Computed values

Formula; Space group; System; Theory; Calculated energy gap [eV]
ordered Hf0.5Zr0.5O2; I-4m2, no. 119; (1+1) SL; RPBE; 4.22
ReWNb; Cmmm, no. 65; (1+1) SL; r2SCAN meta-GGA; 0.00
Ga2Al2P2AsSb; Cm, no. 8; (2+2) SL; rSCAN; 0.90
Sn2S2TeSe; P3m1, no. 156; (2+2) SL; HSE06 hybrid DFT; 0.00